Computed values

formula; functional; average electron effective mass [m0]
zircon erbium orthovanadate; r2SCAN; 1.20